DFT results

Formula	Space group	Case	Method	Result
hexagonal silver gallium oxide	P63/mmc	lattice fixed to that of AgAlO2	PBEsol	lowest optical phonon at the zone centre (negative if imaginary) 14.42 cm⁻¹; mean electronic relative permittivity 6.370; long-wavelength refractive index (mean over directions) 2.524; birefringence (extraordinary less ordinary index) -0.242
orthorhombic Hf2SrCaO6	Amm2	-	PBE	density 6.755 g/cm³; mean distance to the nearest neighbour 2.122 Å; lattice constant a 8.242 Å; lattice constant b 5.811 Å; lattice constant c 5.961 Å; mean distance from the Ca site to its 12 nearest neighbours 2.927 Å